{"formula": "ClF3 adsorbate on a fluorinated m-HfO2(-111) slab, 18.3 F atoms/nm²", "case": "molecularly adsorbed at 0.76 per nm²", "xc": "ωB97M-V//r2SCAN+rVV10", "remark": "not checked against measurements; partly dissociated, with a bond stretched by over 18%; the surface is metastable, as it has a lower form; a bond of the surface opens", "binding energy to the surface (negative if bound) [eV]": -0.98}
{"formula": "amorphous In-Ga-Zn oxide (In:Ga:Zn = 10:1:1)", "case": "O atom (bonded to 4 In at 2.16 to 2.27 Å), defect-free, quenched sample 3", "xc": "LAK on r2SCAN geometries", "remark": "such values missed their lab check; a learned potential made the glass", "C_Q (e²qQ/h) of ¹⁷O [MHz]": -2.05}
{"formula": "initial complex of MoO2Br2 with BH3 on the gas-phase ligand-exchange pathway to MoH(O)2Br + BH2Br", "case": "spin singlet", "xc": "ωB97M-V//ωB97X-D3(BJ)", "remark": "not checked against measurements", "enthalpy minus the summed enthalpies of the isolated reactants, all at 298 K [kJ/mol]": -74.2}
{"formula": "elementary step TiCl4(ads) + Al(ads) → TiCl3(ads) + AlCl(ads) on the Al-terminated (110) surface of Al3Ti", "xc": "harmonic transition-state theory on optB88-vdW//rev-vdW-DF2", "remark": "the same calculation in rev-vdW-DF2 missed its lab check on barriers", "log10 of the forward rate constant in s⁻¹ at 200 °C, per site at unit coverages": 5.2, "log10 of the forward rate constant in s⁻¹ at 300 °C, per site at unit coverages": 6.6, "log10 of the forward rate constant in s⁻¹ at 400 °C, per site at unit coverages": 7.6, "base-10 logarithm of the per-site reverse rate constant in s⁻¹ at 300 °C and unit coverages": 6.5}
{"formula": "elementary step BHBr* + * → BBr* + H* on Mo(321)", "xc": "harmonic transition-state theory on RPBE//rev-vdW-DF2", "remark": "the barrier may be too low, as DFT didn't follow the whole path", "log10(k_1/s⁻¹), forward step, T = 200 °C": 10.6, "log10(k_1/s⁻¹), forward step, T = 300 °C": 11.0, "log10(k_1/s⁻¹), forward step, T = 400 °C": 11.3, "base-10 logarithm of the per-site reverse rate constant in s⁻¹ at 300 °C and unit coverages": 3.5}
{"formula": "atomic Cu adsorbed on Cu(111)", "xc": "rev-vdW-DF2", "shortest bond from adsorbate Cu to surface Cu [Å]": 2.38}
{"formula": "diffusion of the Co self-interstitial along the coincidence interface of Si-terminated CoSi2(111) with N-terminated wurtzite AlN(000-1)", "case": "near-coincidence 9:13 cell, rotated through 13.9°, AlN layer under 0.7% and 0.7% in-plane strain", "xc": "PBEsol", "remark": "the same calculation in r2SCAN missed its lab check; an idealized interface", "ΔE_m ([-101]) [eV]": 1.82, "ΔE_m ([1-21]) [eV]": 1.82, "minimum migration barrier over directions, relative to the bulk value [eV]": -0.76, "migration barrier in the easiest direction minus the bulk's, plus the segregation energy [eV]": -0.60}
{"formula": "polar orthorhombic (Pca21) HfO2 with Sn on 6.25% of the cation sites", "case": "stress-free, one quasi-random Hf30Sn2O64 cell, single domain, axis 1 the long one and 3 along the polarization as counted from fluorite", "xc": "r2SCAN+rVV10", "remark": "not checked against measurements", "stiffness matrix element C44 [GPa]": 98, "stiffness matrix element C55 [GPa]": 94, "stiffness matrix element C66 [GPa]": 139}